Computed values

| Compound | Space group | Theory | Remark | Magnetic moment [Bohr magnetons per atom] |
|---|---|---|---|---|
| YPt5As | P4/mmm | DFT-r2SCAN | - | 0.00 |
| KCu4As2 | R-3m, no. 166 | DFT-r2SCAN | - | 0.00 |
| Ti4Hg2SiC2 | P63/mmc, no. 194 | DFT-r2SCAN | - | 0.00 |
| wolframite InNbO4 | - | DFT-r2SCAN | - | 0.00 |
| Li2HfO3 | Cmmm | DFT-r2SCAN | - | 0.00 |
| SrBi2S4 | Pnma, no. 62 | DFT-HSE06 | - | 0.00 |
| quartz-type GeO2 | - | DFT-HSE06 | - | 0.00 |
| ReTcC | P63mc, no. 186 | DFT-r2SCAN | - | 0.00 |
| Mn4Fe3CuAs4 | P4/nmm, no. 129 | DFT-r2SCAN | the magnetic order is undecided | 0.23 |
| BaZr4N6 | P2/c, no. 13 | DFT-r2SCAN | - | 0.00 |
| LaZr2CN2 | P-3m1, no. 164 | DFT-r2SCAN | - | 0.00 |
| Ru2Nb3O10 | Pna21, no. 33 | DFT-r2SCAN | the magnetic order is undecided | 0.07 |
| SrCaY2Sc4Si4S4 | P21/m | DFT-r2SCAN | - | 0.00 |
| Cd3W4Se8Cl6 | P312 | DFT-r2SCAN | - | 0.00 |
| Y2MgZrO6 | P21/c, no. 14 | DFT-r2SCAN | - | 0.00 |
| Cs3Li2MgPSeS | P21/m | rev-vdW-DF2 | - | 0.00 |
| Na3Pr2YO6 | Fddd | r2SCAN+rVV10 | 4f moments left out | 0.00 |
| Cs2K2MgIn2As4 | Pbcm, no. 57 | r2SCAN+rVV10 | - | 0.00 |
| OsIr2 | P-3m1, no. 164 | r2SCAN+rVV10 | - | 0.00 |
| Li8MgNi | P4/nmm, no. 129 | DFT-r2SCAN | - | 0.00 |
| GaMo3Te3 | P63/m | DFT-r2SCAN | - | 0.00 |
| AgCo7Au8O16 | P-3m1, no. 164 | r2SCAN+U | - | 0.00 |
| anti-CdI2-type Ti2O | - | DFT-r2SCAN | - | 0.00 |
| NbMoAs2S4 | P21/m, no. 11 | DFT-r2SCAN | the magnetic order is undecided | 0.00 |